Calculated properties

| formula | space group | system | observed | method | remark | result |
|---|---|---|---|---|---|---|
| AlInSb₂ | #115 | - | - | GGA-PBEsol | - | cell length a 4.481 angstrom; c 6.340 angstrom; mass density 5.026 g/cm3; nearest-neighbor distance averaged over all atoms 2.716 angstrom; mean interatomic distance between aluminum and its 4 nearest neighbouring atoms 2.687 angstrom |
| elemental iron | #225 | - | a = 3.59 Å (γ, fcc); Fe (α, bcc, Im-3m): density 7.87 g/cm³ (298 K) | GGA-PBEsol | doubtful | cell length a 3.421 angstrom; mass density 9.261 g/cm3; nearest-neighbor distance averaged over all atoms 2.419 angstrom; shortest interatomic distance 2.419 angstrom |
| Hg₂CdTe₃ | #8 | Zn-for-Cd substitution, 1 of 5 replaced | - | GGA-PBEsol | - | cell length a 7.935 angstrom; unit cell dimension b 13.76 angstrom; c 4.583 angstrom; average distance from the impurity site to the 4 nearest atoms 2.654 angstrom; per-atom volume change ΔV/V_0 -1.360 % |
| aluminum orthoniobate | #60 | - | - | r²SCAN | - | cell length a 4.478 angstrom; unit cell dimension b 11.30 angstrom; c 4.760 angstrom |
| zinc tin nitride | #156 | - | - | GGA-PBEsol | - | cell length a 3.375 angstrom; c 5.452 angstrom; mass density 6.550 g/cm3; nearest-neighbor distance averaged over all atoms 2.035 angstrom; shortest interatomic distance 2.017 angstrom |
| rutile TiO2 | P42/mnm | - | a = 4.585, c = 2.953 Å (rutile) | GGA-PBE | - | cell length a 4.643 angstrom; c 2.964 angstrom |
| Ga₄SeS₃ | #156 | As-for-S substitution (site 2 of 3), 1 of 12 replaced | - | PBE+D3(BJ) | - | cell length a 3.686 angstrom; c 15.32 angstrom; average distance from the impurity site to the 3 nearest atoms 2.409 angstrom; per-atom volume change ΔV/V_0 0.221 % |
| W₄Se₅Te₃ | #156 | Sb-for-Te substitution (site 2 of 3), 1 of 9 replaced | - | PBE+D3(BJ) | - | cell length a 3.351 angstrom; c 26.18 angstrom; average distance from the impurity site to the 3 nearest atoms 2.773 angstrom; per-atom volume change ΔV/V_0 -0.475 % |
| TaNb2C3 | Immm | - | - | GGA-PBEsol | - | cell length a 3.143 angstrom; unit cell dimension b 4.438 angstrom; c 9.434 angstrom; mass density 10.17 g/cm3; nearest-neighbor distance averaged over all atoms 2.215 angstrom; shortest interatomic distance 2.211 angstrom |
| In₂SeS | #160 | Cl-for-S substitution (site 2 of 2), 1 of 8 replaced | - | PBE+D3(BJ) | - | cell length a 3.980 angstrom; c 49.12 angstrom; average distance from the impurity site to the 3 nearest atoms 2.746 angstrom; per-atom volume change ΔV/V_0 1.283 % |
| hexagonal lanthanum(III) oxide | - | P-for-O substitution (4-fold site), 1 of 18 replaced | - | GGA-PBE | - | cell length a 4.023 angstrom; c 6.223 angstrom; average distance from the impurity site to the 4 nearest atoms 2.779 angstrom; per-atom volume change ΔV/V_0 4.814 % |
| TiSi | Cmmm | - | - | r²SCAN | - | cell length a 3.637 angstrom; unit cell dimension b 4.165 angstrom; c 3.800 angstrom |